Computed values

Compound	Symmetry	System	Theory	Remark	Result
TlSbF4	C2	-	SevenNet-l3i5 (machine-learned potential)	doubtful: it relaxed to a cell whose proportions differ from the given one's by over 8%	K_0 5 GPa
LaYMo2N6	Pm	-2.4% uniaxial strain along [001]	GGA-PBEsol	without LO-TO splitting	highest Γ-point phonon frequency 932 1/cm